## F-doped anatase TiO<sub>2</sub> (I41/amd) with 1.56% of the O sites substituted (9.1×10²⁰ cm⁻³), regularly spaced neutral dopants, constrained to the pristine r2SCAN cell, no SO coupling
LAK on r²SCAN geometries results
remark: not checked against measurements
free electrons per dopant: 1